Simulation summary

| Formula | System | Functional | Remark | Zr 3d5/2 core-electron binding energy (CEBE) from the adsorbate-free substrate's vacuum level on a scale anchored to one measured line [eV] |
|---|---|---|---|---|
| bare (-111) surface of monoclinic ZrO2 | surface Zr atom (bonded to 6 O and 2 H, and to B of the adsorbate; 1.3 Å below the adsorbate-free surface's top heavy atom) beside reacted B2H6 (rearranged), at a coverage of 0.75/nm² | HSE06 ΔSCF on r2SCAN+rVV10 geometries | its lab check passed, but had no case like this; its calibration, in a metal, may not carry over; other products may be lower; less sure for a transition metal in a compound | 186.84 |